Calculated properties

r2SCAN gives Pd5AgTe (space group P4/mmm) a number of electrons in occupied 5p states per Te atom of 3.9 and a normalized first moment of the occupied Te 5p projected density of states about EF of -5.10 eV.